Simulation summary

Sr2LaNbO6 (space group #148), on the lattice of Ba2LaNbO6
functional: r²SCAN
static relative permittivity: 80
observed: unstrained Sr(La0.5Nb0.5)O3 (alloy, P21/c): static permittivity 37 (ceramic, microwave)

Rh2Cu (space group #139)
functional: GGA-PBEsol
volume per atom: 13 Å^3/atom

HfGeO4 (space group #141)
functional: HSE06
calculated electronic band gap: 6.3 eV

ZnC4H4SeS3 (space group #1)
functional: r²SCAN
volume per atom: 17 Å^3/atom

Ti2Bi5O12 (space group #12)
functional: GGA-PBEsol
electronic density of states near the Fermi level (within about 0.4 eV): 0.216 states/eV per atom
G_VRH: 45.99 GPa
Young's modulus (Voigt–Reuss–Hill average): 124.3 GPa
isotropic Poisson ratio (VRH): 0.352
speed of sound (longitudinal, polycrystalline): 4.904 km/s
speed of sound (shear waves, polycrystal): 2.345 km/s

FeIr3 (space group #166)
functional: HSE06
magnetic moment per atom: 1.1 Bohr magnetons per atom

ZrTi5Ga2N2 (space group Amm2)
functional: HSE06
volume per atom: 14 Å^3/atom

NbS (space group #187)
functional: GGA-PBEsol
remark: doubtful
e-ph resistivity at 300 K (I ∥ ab): 20.13 μΩ·cm
ρ_ph(300 K) along c: 11.27 μΩ·cm
electron-phonon coupling strength λ: 0.553

AlB4N5 (space group #44), at 12 GPa
functional: r²SCAN
remark: without LO-TO splitting
highest-frequency Γ mode without LO–TO splitting: 1197 cm⁻¹

YScAl2N4 (space group #12)
functional: GGA-PBEsol
volume per atom: 11 Å^3/atom

InAl3AsSb3 (space group #160)
functional: GGA-PBEsol
hole conductivity effective mass (directional harmonic mean): 0.153 m0
G_VRH: 28.18 GPa
Young's modulus (Voigt–Reuss–Hill average): 72.07 GPa
second-order elastic constant C11: 97.17 GPa
second-order elastic constant C12: 35.31 GPa

open-framework Si (Si24) (space group #63)
functional: GGA-PBEsol
remark: without LO-TO splitting
highest-frequency Γ mode without LO–TO splitting: 528 cm⁻¹
observed: Si (diamond, Fd-3m): highest zone-centre phonon 519.5 cm⁻¹ (Raman)